Within r2SCAN meta-GGA, W3Rh5 (Amm2) is found to have an enthalpy of formation of -0.2 eV/atom.